harmonic transition-state theory on RPBE//rev-vdW-DF2 gives the reaction Al(CH3)2ClF* + IrF5* → Ir(CH3)F5* + Al(CH3)ClF* on the Al/Ir-terminated IrAl(110) surface (remark: only an estimate, as no saddle converged) a log10 of the forward rate constant in s⁻¹ at 200 °C, per site at unit coverages of -4.9, a log10 of the forward rate constant in s⁻¹ at 300 °C, per site at unit coverages of -1.5, a log10 of the forward rate constant in s⁻¹ at 400 °C, per site at unit coverages of 0.9 and a base-10 logarithm of the per-site reverse rate constant in s⁻¹ at 300 °C and unit coverages of -3.2. r2SCAN predicts that an O atom (bonded to 2 In, 1 Ga and 1 Zn; 2.96 Å from the defect) at an O vacancy (charge 0; the missing O was bonded to 1 Ga and 2 Zn; nearest metals Ga at 1.6 Å, Zn at 1.7 Å, Zn at 1.7 Å, Zn at 3.0 Å and Zn at 3.2 Å) in amorphous indium gallium zinc oxide with an atomic ratio of In:Ga:Zn = 5:1:3 (remark: such values missed their lab check; a learned potential made the glass) has a ¹⁷O quadrupolar coupling constant C_Q of 1.79 MHz and an asymmetry parameter η of the electric field gradient tensor of 0.68. PBE0-D3(BJ) gives the gas-phase reaction Rh(thd)3 + H2 → RhH(thd)2 + Hthd (thd: 2,2,6,6-tetramethyl-3,5-heptanedionato) (remark: not checked against measurements; oxidative addition wasn't searched) a single-step enthalpy barrier at 298 K from separated reactants of 157.6 kJ mol⁻¹ and an activation entropy at 298 K and 1 bar for a single step, relative to separated reactants of -98 J/(mol K). scalar-relativistic r2SCAN gives an isolated neutral Mg–Cl atom pair (lowest electronic state found, spin-unrestricted) a N_α − N_β at R = 0.125 Å of 1, a N_α − N_β at R = 0.15 Å of 1, a N_α − N_β at R = 0.2 Å of 1, a N_α − N_β at R = 0.25 Å of 1, a N_α − N_β at R = 0.3 Å of 3 and a N_α − N_β at R = 0.35 Å of 3.